[DFT (PBE)] nickeline (nickel arsenide) (P63/mmc, no. 194): wavenumber of the lowest-lying optical phonon at the Brillouin zone centre (negative if imaginary) = 122.0 cm^-1
[PET-OMAD-S (machine-learned potential)] orthorhombic Cu1 Pb2 Sn2 (Ccc2, no. 37): wavenumber of the lowest-lying optical phonon at the Brillouin zone centre (negative if imaginary) = 25.55 cm^-1
[SevenNet-l3i5+D3(BJ) (machine-learned potential)] rhombohedral Hf1 Mg2 O6 Ti1 (R3, no. 146): wavenumber of the lowest-lying optical phonon at the Brillouin zone centre (negative if imaginary) = 160.8 cm^-1
[rVV10] rhombohedral As2 O2 Pb1 Te2 (R-3m, no. 166): wavenumber of the lowest-lying optical phonon at the Brillouin zone centre (negative if imaginary) = -140.4 cm^-1
[vdW-DF2] hexagonal Nb1 S4 W1 (P-6m2, no. 187), (0001) biaxial strain, ε = +4.5%: wavenumber of the lowest-lying optical phonon at the Brillouin zone centre (negative if imaginary) = 16.67 cm^-1
[DFT (PBEsol)] ZrSe2, sheet: wavenumber of the lowest-lying optical phonon at the Brillouin zone centre (negative if imaginary) = 103.3 cm^-1
[PET-OMat-S (machine-learned potential)] rhombohedral Se1 Sn1 Te1 Zn1 (R3m, no. 160): wavenumber of the lowest-lying optical phonon at the Brillouin zone centre (negative if imaginary) = 16.80 cm^-1
[PBEsol+D3(BJ)] InBP2 (P-4m2): wavenumber of the lowest-lying optical phonon at the Brillouin zone centre (negative if imaginary) = 109.3 cm^-1
[r2SCAN meta-GGA] BaSe3 (P-421m), +1.5% biaxial strain in the (001) plane: wavenumber of the lowest-lying optical phonon at the Brillouin zone centre (negative if imaginary) = 54.64 cm^-1
[PET-OMat-S (machine-learned potential)] orthorhombic Al13 Co2 Zn1 (Amm2, no. 38) (remark: doubtful: it relaxed to a cell whose proportions differ from the given one's by over 8%): wavenumber of the lowest-lying optical phonon at the Brillouin zone centre (negative if imaginary) = 35.94 cm^-1
[MACE-MPA-0 (machine-learned potential)] monoclinic K2 La1 Lu1 S4 (C2/m, no. 12): wavenumber of the lowest-lying optical phonon at the Brillouin zone centre (negative if imaginary) = 75.53 cm^-1
[DFT (PBE)] cubic ordered Sc0.75In0.25N (Pm-3m, no. 221), (001) biaxial strain, ε = -1.6%: wavenumber of the lowest-lying optical phonon at the Brillouin zone centre (negative if imaginary) = 149.3 cm^-1
[DFT-LDA] CdCl2-type nickel(II) chloride (R-3m, no. 166): wavenumber of the lowest-lying optical phonon at the Brillouin zone centre (negative if imaginary) = 184.6 cm^-1
[DFT (PBEsol)] tetragonal ordered Mg0.5Zn0.5O (P4mm, no. 99), +1.5% strain applied along the [001] axis: wavenumber of the lowest-lying optical phonon at the Brillouin zone centre (negative if imaginary) = 97.50 cm^-1, mean electronic dielectric constant ε∞ = 4.225, n_avg (long-wavelength limit, mean over directions) = 2.055, birefringence (ne − no) = -0.023
[rigid-ion Morse (force field)] orthorhombic ordered Sn0.5Si0.5O2 (Imm2, no. 44): wavenumber of the lowest-lying optical phonon at the Brillouin zone centre (negative if imaginary) = 29.54 cm^-1
[MACE-MPA-0 (machine-learned potential)] monoclinic Al3 Ga1 N6 Sc2 (Cm, no. 8): wavenumber of the lowest-lying optical phonon at the Brillouin zone centre (negative if imaginary) = 131.5 cm^-1
[SevenNet-l3i5 (machine-learned potential)] cubic Mg2 O6 Ti1 Zr1 (Fm-3m, no. 225): wavenumber of the lowest-lying optical phonon at the Brillouin zone centre (negative if imaginary) = -299.3 cm^-1
[r²SCAN+D3(BJ)] wurtzite indium arsenide (P63mc, no. 186): wavenumber of the lowest-lying optical phonon at the Brillouin zone centre (negative if imaginary) = 40.59 cm^-1
[DFT (PBE)] wurtzite gallium phosphide (P63mc, no. 186): wavenumber of the lowest-lying optical phonon at the Brillouin zone centre (negative if imaginary) = 74.63 cm^-1
[PET-OMAD-S (machine-learned potential)] tetragonal Hf2 Mo1 N5 Nb2 (I4mm, no. 107): wavenumber of the lowest-lying optical phonon at the Brillouin zone centre (negative if imaginary) = -85.90 cm^-1
[DFT (PBE)] cubic cesium tin fluoride (Pm-3m, no. 221) (remark: doubtful): wavenumber of the lowest-lying optical phonon at the Brillouin zone centre (negative if imaginary) = -113.1 cm^-1
[PBE+D4] tetragonal cadmium oxide (P42/mnm, no. 136): wavenumber of the lowest-lying optical phonon at the Brillouin zone centre (negative if imaginary) = 24.84 cm^-1
[DFT-LDA] tetragonal germania (I41/amd, no. 141): wavenumber of the lowest-lying optical phonon at the Brillouin zone centre (negative if imaginary) = 197.9 cm^-1
[SevenNet-l3i5 (machine-learned potential)] ScBiTi2O6 (R3): wavenumber of the lowest-lying optical phonon at the Brillouin zone centre (negative if imaginary) = 72.40 cm^-1